| Crystal | Case | Method | Remark | Result |
|---|---|---|---|---|
| unsupported (0001) nanosheet of 7 cation layers taken from the wurtzite polymorph of ZnO (P6_3mc) | 2×2 periodicity with 2 × (OH⁻ on the positive-polarization face + H⁺ on the negative-polarization face), Mg_Zn doping of 1 per 36 Å² cell in the outermost cation layer at the positive-polarization face | r2SCAN+rVV10 | not checked against measurements; sensitive to the arrangement of H | change in vacuum-level offset upon doping (positive-polarization face minus negative-polarization face) -0.12 eV |
| free-standing (111) slab of polar orthorhombic (Pca21) Hf0.5Zr0.5O2 with 6 cation layers | polar axis c, Hf and Zr in alternate planes, with 1 × (OH⁻ added on the positive face and H⁺ added on the negative face), doped with 2 La for Hf and 1 O vacancy per 45 Å² cell, dopants in the outermost cation layer at the polarization's positive face | r2SCAN on r2SCAN+rVV10 geometries | not checked against measurements; sensitive to the arrangement of H | change in vacuum-level offset upon doping (positive-polarization face minus negative-polarization face) -1.31 eV |
| t-HfO2 (101) slab in vacuum (P42/nmc, 6 cation layers) | indexed on a 3.6 × 3.6 × 5.2 Å cell, with 2 H2O taken up on each face, doped with 1 Si for Hf per 45 Å² cell, dopants in the second cation layer at the face with the lower vacuum level before doping | r2SCAN+rVV10 | not checked against measurements; sensitive to the arrangement of H | doping-induced change in the vacuum-level step (face with the higher undoped vacuum level minus face with the lower) 0.72 eV |
| a free-standing (111) film of 6 cation layers cut from polar orthorhombic (Pca21) HfO2 | polar axis c, 1×2 cell, with 2 × (OH⁻ added on the positive face and H⁺ added on the negative face), doped with 2 Y for Hf and 1 O vacancy per 90 Å² cell, dopants in the outermost cation layer at the polarization's positive face | r2SCAN on r2SCAN+rVV10 geometries | not checked against measurements; sensitive to the arrangement of H | change in vacuum-level offset upon doping (positive-polarization face minus negative-polarization face) 0.00 eV |
| free-standing (001) slab of polar orthorhombic (Pca21) ZrO2 with 6 cation layers | 1×2 slab, polar direction c, coverage of 2 OH⁻ (positive face) and 2 H⁺ (negative face) per 53 Å² cell, 1 substitutional Sn per cell on the Zr sublattice in the positive face's first cation plane | LDA on r2SCAN+rVV10 geometries | not checked against measurements; sensitive to the arrangement of H | change in vacuum-level offset upon doping (positive-polarization face minus negative-polarization face) 0.01 eV |
| t-Hf0.5Zr0.5O2 (101) slab in vacuum (P42/nmc, 6 cation layers) | indexed on a 3.6 × 3.6 × 5.2 Å cell, Hf and Zr in alternate planes, with 2 H2O taken up on each face, doped with 1 Si for Hf per 45 Å² cell, dopants in the middle layers | r2SCAN on r2SCAN+rVV10 geometries | not checked against measurements; sensitive to the arrangement of H; its sign can depend on which middle layer the dopants took | doping-induced change in the vacuum-level step (face with the higher undoped vacuum level minus face with the lower) -0.08 eV |
| free-standing (001) slab of polar orthorhombic (Pca21) ZrO2 with 6 cation layers | P ∥ c, 1×2 lateral cell, 2 OH⁻ on the positive end and 2 H⁺ on the negative end, 1 Zr replaced by Ta and 1 O replaced by N per 53 Å² cell, dopants in cation layer 1 counted from the negative face | PBEsol on r2SCAN+rVV10 geometries | not checked against measurements; sensitive to the arrangement of H | change in vacuum-level offset upon doping (positive-polarization face minus negative-polarization face) -1.11 eV |
| free-standing (001) slab of polar orthorhombic (Pca21) Hf0.5Zr0.5O2 with 6 cation layers | c as polar axis, alternating Hf and Zr planes, 1×2 cell, positive face terminated by 2 OH⁻ and negative face by 2 H⁺, 2 Nd for Hf with 1 O vacancy per cell of 53 Å², dopants in the outermost cation layer on the positive side | LDA on r2SCAN+rVV10 geometries | not checked against measurements; includes a lasting rearrangement of the host; sensitive to the arrangement of H | change in vacuum-level offset upon doping (positive-polarization face minus negative-polarization face) -0.37 eV |